Simulation summary

Formula  Space group  Case  Method  Result  measured
CeSF  P4/nmm  -0.75% biaxial strain in the (001) plane  DFT-HSE06  highest spin moment of any atom 0.971 μ_B  -
MnGe4S5  I4  on the lattice of MnGe4Se5  PBEsol+U+SOC  highest spin moment of any atom 4.517 μ_B; magnitude of the largest atomic orbital magnetic moment 0.003 μ_B  -
CrPt2In  P4/mmm  +2.4% biaxial strain in the (001) plane  MN15-L  highest spin moment of any atom 4.027 μ_B  -
alpha-BiFeO3  -  +5.4% shear strain between [1-100] and [11-20]  PBEsol+U  highest spin moment of any atom 4.146 μ_B  unstrained BiFeO3 (R3c): ordered moment 3.8 μB (for Fe, approximate)